Within HSE12, Cd2Sn2AsP2Sb (C2) (remark: doubtful: it includes the strain energy of another functional's geometry) is found to have an enthalpy of mixing ΔH_mix from the C2 end members Cd2Sn2As3Sb and Cd2Sn2P3Sb of 5.915 meV/atom.